DFT results

## tetragonal Hf2 N1 O1 Zr6 in P4/mmm, P4/mmm order with 67% unlike pairs
rMS-RPBEl results
remark: doubtful: it includes the strain energy of another functional's geometry
energy relative to the Fm-3m order: 2.092 meV/atom

## tetragonal Al1 Ir2 Zn1 in P4/mmm
DFT (LDA) results
remark: doubtful: it includes the strain energy of another functional's geometry
energy relative to the Fm-3m order: 13.07 meV/atom

## cubic Au1 Ru1 Sc2 in Pm-3m
DFT (r2SCAN) results
remark: doubtful
energy relative to the Fm-3m order: -55.89 meV/atom

## tetragonal Ag1 Cd2 Ce1 in P4_2/mmc
DFT (r2SCAN) results
remark: doubtful: it includes the strain energy of another functional's geometry
energy relative to the Fm-3m order: 131.6 meV/atom

## AgSbH6 in P4/mmm, P4/mmm order with 33% unlike pairs
DFT (LDA) results
remark: doubtful: it includes the strain energy of another functional's geometry
energy relative to the Fm-3m order: 63.44 meV/atom

## tetragonal Al2 Ni1 Pt1 in P4/mmm, P4/mmm order with 33% unlike pairs
RPA@r²SCAN results
energy relative to the Fm-3m order: 36.86 meV/atom

## tetragonal Co6 Ni1 Ti1 in P4/mmm, P4/mmm order with 33% unlike pairs
SevenNet-0 (machine-learned potential) results
energy relative to the Fm-3m order: -11.35 meV/atom

## Rh2AgGe in P4/mmm, P4/mmm order with 67% unlike pairs
RPA@r²SCAN results
energy relative to the Fm-3m order: 75.62 meV/atom

## tetragonal Ba2 Mn1 O6 Te1 in P4/mmm, P4/mmm order with 33% unlike pairs
HISS results
remark: doubtful: it includes the strain energy of another functional's geometry
energy relative to the Fm-3m order: 205.6 meV/atom

## tetragonal Al1 Cu2 Ti1 in P4/mmm, P4/mmm order with 67% unlike pairs
EAM (force field) results
energy relative to the Fm-3m order: -17.68 meV/atom

## Sr2HgGe in P4/mmm, P4/mmm order with 67% unlike pairs
DFT (LDA) results
remark: doubtful
energy relative to the Fm-3m order: 39.94 meV/atom

## tetragonal magnesium hexafluorostannate in P4/mmm, P4/mmm order with 67% unlike pairs
PBEsol+D3 results
remark: doubtful: it includes the strain energy of another functional's geometry
energy relative to the Fm-3m order: 81.05 meV/atom

## Ba2LuWO6 in P4/mmm, P4/mmm order with 33% unlike pairs
MS0 results
remark: doubtful: it includes the strain energy of another functional's geometry
energy relative to the Fm-3m order: 99.20 meV/atom

## tetragonal Ga1 Ru2 V1 in P4/mmm
PET-MAD-S 1.6 (machine-learned potential) results
energy relative to the Fm-3m order: 70.62 meV/atom

## tetragonal cesium silver bismuth chloride in P4/mmm, P4/mmm order with 67% unlike pairs
hybrid DFT (HSE06) results
remark: doubtful: it includes the strain energy of another functional's geometry
energy relative to the Fm-3m order: 45.23 meV/atom

## tetragonal Ge1 Ni6 Si1 in P4/mmm, P4/mmm order with 33% unlike pairs
DFT (r2SCAN) results
energy relative to the Fm-3m order: -5.713 meV/atom

## tetragonal Al1 Fe2 Hf1 in P4/mmm, P4/mmm order with 33% unlike pairs
PET-OMat-S (machine-learned potential) results
energy relative to the Fm-3m order: 44.73 meV/atom

## tetragonal Ba2 Bi1 In1 O6 in P4/mmm, P4/mmm order with 67% unlike pairs
PBE0-1/3 results
remark: doubtful: it includes the strain energy of another functional's geometry
energy relative to the Fm-3m order: 17.89 meV/atom

## tetragonal Al1 In1 Pt6 in P4/mmm, P4/mmm order with 67% unlike pairs
PET-MAD-S 1.6 (machine-learned potential) results
energy relative to the Fm-3m order: -11.34 meV/atom

## Ba2ScBiO6 in P4/mmm, P4/mmm order with 33% unlike pairs
DFT (LDA) results
remark: doubtful: it includes the strain energy of another functional's geometry
energy relative to the Fm-3m order: 71.86 meV/atom

## ScCu2Zn in P4/mmm, P4/mmm order with 67% unlike pairs
PET-OMAD-S (machine-learned potential) results
energy relative to the Fm-3m order: 154.4 meV/atom

## tetragonal Cl6 Cs2 Hg1 Pb1 in P4/mmm, P4/mmm order with 33% unlike pairs
PET-OMat-S (machine-learned potential) results
energy relative to the Fm-3m order: 2.626 meV/atom

## tetragonal Ba2 O6 Sb1 Tl1 in P4/mmm, P4/mmm order with 33% unlike pairs
hybrid DFT (HSE06) results
remark: doubtful: it includes the strain energy of another functional's geometry
energy relative to the Fm-3m order: 72.87 meV/atom

## tetragonal Hf1 K2 O6 Ta1 in P4/mmm, P4/mmm order with 67% unlike pairs
PET-OMAD-S (machine-learned potential) results
energy relative to the Fm-3m order: 7.918 meV/atom